Calculated properties

HSE06 on r²SCAN geometries gives an In atom (bonded to 5 O at 2.05 to 2.22 Å) in low-density non-crystalline InGaZnO$_4$ (mass density 5.24 g/cm³) (defect-free quenched configuration #1) (remark: such values missed their lab check, which had only other elements; a learned potential made the glass) a ¹¹⁵In quadrupolar coupling constant C_Q of -180 MHz.
r²SCAN predicts that an In atom (with a share of the trapped electrons; neighbours O at 2.04, 2.11, 2.18 and 2.35 Å; nearest metal In at 2.94 Å; 2.14 Å from the defect) at an O vacancy (charge 0; the missing O was bonded to 4 In; nearest metals In at 1.9 Å, In at 2.1 Å, In at 2.2 Å, Ga at 3.3 Å and In at 3.6 Å) in a-In-Ga-O (cation ratio In:Ga = 1:2) (remark: such values missed their lab check, which had only other elements; a learned potential made the glass) has a ¹¹⁵In quadrupolar coupling constant C_Q of -303 MHz and an EFG asymmetry parameter η of 0.42.
r²SCAN gives an In atom (bonded to 4 O; to 5 O without the defect; 2.64 Å from the defect) at an O vacancy (charge +2; the missing O was bonded to 2 In and 1 Zn; nearest metals In at 2.3 Å, In at 2.6 Å, Zn at 2.8 Å, Ga at 2.9 Å and Ga at 3.4 Å) in amorphous In-Ga-Zn oxide (In:Ga:Zn = 3:2:1) (remark: such values missed their lab check, which had only other elements; a learned potential made the glass) a ¹¹⁵In quadrupolar coupling constant C_Q of 200 MHz and an EFG asymmetry parameter η of 0.67.
r²SCAN with semicore states predicts that an In atom (bonded to 6 O at 2.14 to 2.28 Å) in amorphous phase of In-Ga-Zn-O with 4:1:1 cation stoichiometry (defect-free quenched configuration #2) (remark: such values missed their lab check, which had only other elements; a learned potential made the glass) has a ¹¹⁵In quadrupolar coupling constant C_Q of -174 MHz.
r²SCAN gives an In atom (bonded to 5 O; 3.35 Å from the defect) at an O vacancy (charge 0; the missing O was bonded to 3 In; nearest metals In at 1.7 Å, In at 2.1 Å, In at 2.3 Å, In at 3.3 Å and In at 4.0 Å) in amorphous In2O3 (remark: such values missed their lab check, which had only other elements; a learned potential made the glass; the structure isn't a minimum in HSE06; it may ionize in a larger cell) a ¹¹⁵In quadrupolar coupling constant C_Q of 191 MHz and an EFG asymmetry parameter η of 0.82.
LAK on r²SCAN geometries predicts that an In atom (bonded to 6 O at 2.08 to 2.32 Å) in a-In-Ga-O (cation ratio In:Ga = 3:1) (defect-free quenched configuration #4) (remark: such values missed their lab check, which had only other elements; a learned potential made the glass) has a ¹¹⁵In quadrupolar coupling constant C_Q of -159 MHz.
r²SCAN with semicore states predicts that an In atom (bonded to 5 O at 2.07 to 2.28 Å) (the higher in coupling of 2 such) in amorphous phase of In-Ga-Zn-O with 10:1:1 cation stoichiometry (defect-free quenched configuration #1) (remark: such values missed their lab check, which had only other elements; a learned potential made the glass) has a ¹¹⁵In quadrupolar coupling constant C_Q of 262 MHz.
HSE06 on r²SCAN geometries predicts that an In atom (bonded to 4 O; 3.56 Å from the defect) at interstitial H (charge +1; as a hydroxyl; nearest metals Ga at 2.4 Å, Zn at 2.5 Å, Ga at 3.2 Å, In at 3.3 Å and In at 3.6 Å) in amorphous phase of In-Ga-Zn-O with 1:1:2 cation stoichiometry (remark: such values missed their lab check, which had only other elements; a learned potential made the glass) has a ¹¹⁵In quadrupolar coupling constant C_Q of 147 MHz.
HSE06 on r²SCAN geometries predicts that an In atom (bonded to 6 O; to 5 O without the defect; 3.96 Å from the defect) at an O vacancy holding one H (charge +1; as H on metal; the missing O was bonded to 1 In and 3 Zn; nearest metals Zn at 1.8 Å, In at 2.1 Å, Zn at 2.4 Å, Zn at 2.4 Å and In at 3.6 Å) in amorphous phase of In-Ga-Zn-O with 5:1:6 cation stoichiometry (remark: such values missed their lab check, which had only other elements; a learned potential made the glass) has a ¹¹⁵In quadrupolar coupling constant C_Q of -192 MHz.
r²SCAN with semicore states gives an In atom (bonded to 6 O at 2.11 to 2.18 Å) in a-In-Ga-O (cation ratio In:Ga = 2:1) (defect-free quenched configuration #2) (remark: such values missed their lab check, which had only other elements; a learned potential made the glass) a ¹¹⁵In quadrupolar coupling constant C_Q of 134 MHz.
r²SCAN gives an In atom (bonded to 4 O; to 5 O without the defect; 2.41 Å from the defect) at an O vacancy (charge +2; the missing O was bonded to 3 In and 2 Zn; nearest metals Zn at 2.2 Å, In at 2.4 Å, In at 2.4 Å, Zn at 2.4 Å and In at 2.6 Å) in a-In-Zn-O (cation ratio In:Zn = 1:2) (remark: such values missed their lab check, which had only other elements; a learned potential made the glass) a ¹¹⁵In quadrupolar coupling constant C_Q of 175 MHz and an EFG asymmetry parameter η of 0.77.
LAK on r²SCAN geometries gives an In atom (with a share of the trapped electrons; neighbours O at 2.09, 2.25, 2.34 and 2.45 Å; nearest metal Ga at 2.61 Å; 1.09 Å from the defect) at an O vacancy (charge 0; the missing O was bonded to 1 In and 2 Ga; nearest metals In at 1.1 Å, Ga at 1.5 Å, Ga at 3.2 Å, Ga at 3.3 Å and Ga at 3.4 Å) in amorphous In-Ga-Zn oxide (In:Ga:Zn = 1:4:1) (remark: such values missed their lab check, which had only other elements; a learned potential made the glass; includes a lasting rearrangement of the glass) a ¹¹⁵In quadrupolar coupling constant C_Q of -489 MHz and an EFG asymmetry parameter η of 0.11.
r²SCAN with semicore states predicts that an In atom (bonded to 5 O at 2.08 to 2.22 Å) in a-In-Zn-O (cation ratio In:Zn = 1:1) (defect-free quenched configuration #4) (remark: such values missed their lab check, which had only other elements; a learned potential made the glass) has a ¹¹⁵In quadrupolar coupling constant C_Q of 396 MHz.
LAK on r²SCAN geometries predicts that an In atom (with a share of the trapped electrons; neighbours O at 2.13, 2.18, 2.19 and 2.32 Å; nearest metal In at 2.72 Å; 3.2 Å from the defect) at interstitial H (charge -1; as a hydroxyl; nearest metals Zn at 2.4 Å, Ga at 2.5 Å, Zn at 3.0 Å, In at 3.2 Å and Ga at 3.3 Å) in amorphous phase of In-Ga-Zn-O with 4:2:3 cation stoichiometry (remark: such values missed their lab check, which had only other elements; a learned potential made the glass; it may ionize in a larger cell; metals trap two of the electrons, and in HSE06 such forms are almost never as stable as charge +1; includes a lasting rearrangement of the glass) has a ¹¹⁵In quadrupolar coupling constant C_Q of 352 MHz and an EFG asymmetry parameter η of 0.87.
r²SCAN predicts that an In atom (bonded to 5 O; 3.61 Å from the defect) at an O vacancy (charge +2; the missing O was bonded to 1 In and 2 Ga; nearest metals Ga at 2.0 Å, In at 2.1 Å, Ga at 2.3 Å, Zn at 2.7 Å and In at 3.4 Å) in amorphous phase of In-Ga-Zn-O with 3:1:1 cation stoichiometry (remark: such values missed their lab check, which had only other elements; a learned potential made the glass) has a ¹¹⁵In quadrupolar coupling constant C_Q of -306 MHz and an EFG asymmetry parameter η of 0.83.
LAK on r²SCAN geometries predicts that an In atom (neighbours O at 2.08, 2.13, 2.22 and 2.22 Å; H at 1.84 Å; nearest metal Zn at 2.97 Å; 1.84 Å from the defect) at an O vacancy holding one H (charge +1; as H on metal; the missing O was bonded to 4 In; nearest metals In at 2.0 Å, In at 2.2 Å, In at 2.8 Å, In at 3.0 Å and In at 3.6 Å) in a-In-Zn-O (cation ratio In:Zn = 5:1) (remark: such values missed their lab check, which had only other elements; a learned potential made the glass) has a ¹¹⁵In quadrupolar coupling constant C_Q of -155 MHz and an EFG asymmetry parameter η of 0.46.
r²SCAN gives an In atom (bonded to 6 O at 2.08 to 2.32 Å) in amorphous phase of In-Ga-Zn-O with 2:1:3 cation stoichiometry (defect-free quenched configuration #2) (remark: such values missed their lab check, which had only other elements; a learned potential made the glass) a ¹¹⁵In quadrupolar coupling constant C_Q of 195 MHz and an EFG asymmetry parameter η of 0.06.
LAK on r²SCAN geometries predicts that an In atom (bonded to 6 O; 3.89 Å from the defect) at an O vacancy (charge +2; the missing O was bonded to 1 In, 1 Ga and 2 Zn; nearest metals Zn at 2.0 Å, Zn at 2.3 Å, In at 2.6 Å, Ga at 2.9 Å and Ga at 3.2 Å) in amorphous phase of In-Ga-Zn-O with 5:1:3 cation stoichiometry (remark: such values missed their lab check, which had only other elements; a learned potential made the glass; includes a lasting rearrangement of the glass) has a ¹¹⁵In quadrupolar coupling constant C_Q of -143 MHz.
r²SCAN gives an In atom (bonded to 6 O; 3.87 Å from the defect) at interstitial H (charge -1; as H on metal; nearest metals Ga at 1.8 Å, In at 2.0 Å, Ga at 2.8 Å, Ga at 3.0 Å and Ga at 3.2 Å) in amorphous phase of In-Ga-Zn-O with 2:3:1 cation stoichiometry (remark: such values missed their lab check, which had only other elements; a learned potential made the glass; usually not the lowest form at this charge) a ¹¹⁵In quadrupolar coupling constant C_Q of 208 MHz and an EFG asymmetry parameter η of 0.73.
LAK on r²SCAN geometries predicts that an In atom (bonded to 4 O; to 5 O without the defect; 2.14 Å from the defect) at an O vacancy (charge 0; the missing O was bonded to 4 In; nearest metals In at 1.7 Å, In at 2.1 Å, In at 2.2 Å, In at 2.4 Å and Ga at 3.4 Å) in amorphous phase of In-Ga-Zn-O with 3:1:2 cation stoichiometry (remark: such values missed their lab check, which had only other elements; a learned potential made the glass; includes a lasting rearrangement of the glass) has a ¹¹⁵In quadrupolar coupling constant C_Q of 188 MHz.
r²SCAN gives an In atom (bonded to 5 O; to 4 O without the defect; 3.43 Å from the defect) at interstitial H (charge +1; as a hydroxyl; nearest metals Zn at 2.4 Å, Zn at 2.4 Å, In at 2.7 Å, In at 3.4 Å and Ga at 3.5 Å) in amorphous phase of In-Ga-Zn-O with 2:2:1 cation stoichiometry (remark: such values missed their lab check, which had only other elements; a learned potential made the glass; the sign means little, as η is near 1) a ¹¹⁵In quadrupolar coupling constant C_Q of -341 MHz and an EFG asymmetry parameter η of 0.96.
HSE06 on r²SCAN geometries gives an In atom (bonded to 5 O at 2.08 to 2.28 Å) in amorphous phase of In-Ga-Zn-O with 1:2:1 cation stoichiometry (defect-free quenched configuration #1) (remark: such values missed their lab check, which had only other elements; a learned potential made the glass) a ¹¹⁵In quadrupolar coupling constant C_Q of 237 MHz.
LAK on r²SCAN geometries gives an In atom (bonded to 5 O; to 6 O without the defect; 2.39 Å from the defect) at an O vacancy (charge 0; the missing O was bonded to 2 In, 1 Ga and 1 Zn; nearest metals Zn at 1.4 Å, In at 2.3 Å, In at 2.4 Å, Ga at 2.4 Å and Zn at 3.5 Å) in amorphous phase of In-Ga-Zn-O with 2:1:1 cation stoichiometry (remark: such values missed their lab check, which had only other elements; a learned potential made the glass; it may ionize in a larger cell) a ¹¹⁵In quadrupolar coupling constant C_Q of 151 MHz.
r²SCAN predicts that an In atom (bonded to 5 O; 2.87 Å from the defect) at interstitial H (charge -1; as H on metal; nearest metals Ga at 1.6 Å, Ga at 2.5 Å, Ga at 2.5 Å, In at 2.9 Å and Ga at 3.2 Å) in a-In-Ga-O (cation ratio In:Ga = 1:1) (remark: such values missed their lab check, which had only other elements; a learned potential made the glass; usually not the lowest form at this charge) has a ¹¹⁵In quadrupolar coupling constant C_Q of -151 MHz and an EFG asymmetry parameter η of 0.82.
r²SCAN predicts that an In atom (bonded to 6 O at 2.16 to 2.23 Å) in a-In-Zn-O (cation ratio In:Zn = 1:3) (defect-free quenched configuration #2) (remark: such values missed their lab check, which had only other elements; a learned potential made the glass) has a ¹¹⁵In quadrupolar coupling constant C_Q of -114 MHz and an EFG asymmetry parameter η of 0.64.